Within GGA-PBEsol, rhombohedral ScMg3AlO6 in R3m, no. 160 (remark: without LO-TO splitting) is found to have an ω_max(Γ) of 736 cm^-1.

Within GGA-PBEsol, tetragonal GaAl6P7 in I-4m2, no. 119 is found to have a transverse elastic wave velocity in the polycrystal of 4.232 km/s and an elastic-constant Debye temperature TD of 513.0 K.

Within GGA-PBEsol, V2MnFeRu4 in I4/mmm (remark: without LO-TO splitting) is found to have an ω_max(Γ) of 286 cm^-1.

Within LDA, NbAuIn2 in P4/mmm is found to have a mean density of states in a window of roughly ±0.2 eV centred on EF of 0.413 states/eV per atom and a mean Fermi speed of 4.273 10⁵ m/s.

monoclinic Ag5Sn in C2, no. 5 ((100)-plane biaxial strain: -3%) was studied in r²SCAN, where its volume per atom equals 17.9 Å³/atom.

monoclinic CsK2RbAu2P2 in Pm, no. 6 was studied in r²SCAN, where its me* equals 0.43 mₑ.

tetragonal Fe5MoGe2 in P-4m2, no. 115 was studied in r²SCAN, where its magnetization M equals 1.64 Bohr magnetons per atom.

orthorhombic Pb3Ge5 in Amm2, no. 38 was studied in PET-OMat-S (machine-learned potential) (remark: doubtful: it relaxed to a cell whose proportions differ from the given one's by over 8%), where its heat of formation equals 0.23 eV/atom.